Computed values

formula & symmetry & system & theory & remark & result \\
\hline
Mn$_2$Ir & C2/m & under an applied pressure of 3 GPa & DFT (LDA) & - & density of states within about 0.2 eV of the Fermi level 0.982 states/eV per atom \\
TiNiGe & P4/nmm & - & DFT-r2SCAN & - & density of states within about 0.2 eV of the Fermi level 0.456 states/eV per atom \\
Bi$_3$S$_4$ & R$\bar{3}$m & (0001) plane strained biaxially by +1.6% & DFT (LDA) & - & density of states within about 0.2 eV of the Fermi level 0.349 states/eV per atom; energy relative to the unstrained cell 3.153 meV/atom; mean in-plane stress, positive in tension 1.482 GPa \\
Mg$_3$Pt$_2$Sn$_2$ & R$\bar{3}$m & - & DFT-PBEsol & - & density of states within about 0.2 eV of the Fermi level 0.275 states/eV per atom; elastic constant C11 152.4 GPa; elastic constant C12 133.7 GPa; elastic constant C13 53.15 GPa; elastic constant C33 114.0 GPa; elastic constant C44 20.19 GPa \\
La$_4$SnSbTe$_2$ & P2/m & at the lattice parameters of La$_4$SnAsTe$_2$ & DFT-HSE06 & - & density of states within about 0.2 eV of the Fermi level 0.269 states/eV per atom; shear modulus (Hill average) 33.69 GPa; Young's modulus (Hill average) 85.98 GPa; Poisson's ratio (Hill average) 0.276; longitudinal speed of sound in a polycrystal 4.078 km/s; transverse speed of sound in a polycrystal 2.267 km/s \\
Co$_2$AuSn$_4$ & R$\bar{3}$m & under an applied pressure of 2.5 GPa & DFT-PBEsol & - & density of states within about 0.2 eV of the Fermi level 0.489 states/eV per atom \\
VBBiO & P4/nmm & - & MS2 & - & density of states within about 0.2 eV of the Fermi level 0.303 states/eV per atom; spin polarisation near the Fermi level 3.52 %; largest spin moment on one atom 1.795 μB \\
BaYGe$_2$ & Cmcm & - & DFT-HSE06 & - & density of states within about 0.2 eV of the Fermi level 0.604 states/eV per atom \\
CaCu$_6$Ge$_2$ & P4/mmm & - & DFT-HSE06 & - & density of states within about 0.2 eV of the Fermi level 0.230 states/eV per atom \\
Ir$_2$InB & Cmcm & - & mBEEF & doubtful: the average over energy may be far from the value at the Fermi level itself, and can even change the other way & density of states within about 0.2 eV of the Fermi level 0.305 states/eV per atom \\
tetragonal TiRh & - & (001) plane strained biaxially by +1% & DFT-PBEsol & - & density of states within about 0.2 eV of the Fermi level 1.255 states/eV per atom; mean Fermi velocity 3.575 10⁵ m/s; mean in-plane stress, positive in tension 1.723 GPa \\
TiV$_2$Mo & Immm & at the lattice parameters of TiV$_2$Cr & r2SCAN+rVV10 & - & density of states within about 0.2 eV of the Fermi level 1.226 states/eV per atom; mean Fermi velocity 3.364 10⁵ m/s \\
Mn$_7$Fe & Fm$\bar{3}$m & - & LDA (VWN) & - & density of states within about 0.2 eV of the Fermi level 1.449 states/eV per atom \\
CoSn$_4$ & P4/nbm & +1% biaxial (001) strain at constant perpendicular cell length & DFT-PBEsol & doubtful & density of states within about 0.2 eV of the Fermi level 0.441 states/eV per atom; energy relative to the unstrained cell 2.643 meV/atom \\
SrCuS$_2$ & P4/mmm & - & MS-B86bl & - & density of states within about 0.2 eV of the Fermi level 0.275 states/eV per atom; mean Fermi velocity 6.808 10⁵ m/s \\
Fe$_3$CoMnNi & P4mm & (001) plane strained biaxially by -0.8% & optB86b-vdW & - & density of states within about 0.2 eV of the Fermi level 1.392 states/eV per atom; spin polarisation near the Fermi level -27.07 %; largest spin moment on one atom 2.667 μB \\